HSE06 gives ZrRhGa (P63/mmc) a theoretical energy gap of 0.00 eV. PBEsol predicts that InGeSb (P6$_3$mc, hexagonal) has a theoretical energy gap of 0.00 eV. PBEsol gives SrCaCuO2F2 (Cmcm) a heat of formation of -2.70 eV/atom. HSE06 predicts that fluorite calcium fluoride (biaxially strained by +3% in the (110) plane) has an effective mass of electrons of 0.55 m0. HSE06 predicts that BaCaMn4As4 (Pm) (remark: not the ground state) has a theoretical energy gap of 0.00 eV. r²SCAN gives MoAs (molybdenum monoarsenide) (Cmcm, orthorhombic) a volume of 15.8 Å³ per atom. r²SCAN predicts that CaTiIrAl (P4/nmm, tetragonal) (biaxially strained by -0.5% in the (110) plane) has a volume of 17.2 Å³ per atom. HSE06 gives Lu$_3$O$_4$Br (P4/mmm, tetragonal) a unit-cell parameter a of 3.852 Å, a lattice constant c of 8.953 Å, a ρ of 8.360 g cm⁻³ and an average distance from each atom to its closest neighbor of 2.324 Å. PBEsol+DMFT predicts that RuZrVN$_2$ (R3m, rhombohedral) has a maximum PM-phase persistent d-shell moment of 1.431 μB, a largest instantaneous d-shell magnetic moment of 2.234 μB and a m*/m$_{band}$ of 2.492. optB88-vdW gives C$_{10}$H$_6$Cl$_2$N$_2$S$_2$ (P$\bar{1}$, triclinic) (under 2 GPa pressure) a theoretical minimum direct band gap of 2.410 eV. PBEsol predicts that ScMnPb (Pnma) has a volume of 20.2 Å³ per atom. r²SCAN predicts that Y$_4$Pt$_4$GaSn (P4/mnc, tetragonal) has a volume of 21.6 Å³ per atom.